First-principles data

[r2SCAN] Co2Ga2Hf4In3 (#10): mass per unit volume = 10.66 g/cm^3, ΔE vs. competing phases = 33 meV/atom, cohesive energy (E_coh) = 4.73 eV per atom, density of states at the Fermi level = 0.32 per eV per atom
[r2SCAN] trirutile F6LiV2: theoretical band gap E_g = 0.00 eV
[r2SCAN] Ag16GaSe32Y15(1-11) (#1): γ_surf = 0.52 J/m^2
[r2SCAN] Mo3Si3W2(211) (#72): E_vac − E_F = 4.59 eV
[HSE06+D3] Bi2O6Te (#64): theoretical band gap E_g = 3.05 eV
[r2SCAN] Fe13Ge3(210) (#221): γ_surf = 2.02 J/m^2
[r2SCAN+rVV10] MnGa2O4 (Fd-3m): formation energy from the elements = -2.13 eV per atom
[r2SCAN+rVV10] AcBi4In4Sr (#164): net magnetization = 0.00 μB per atom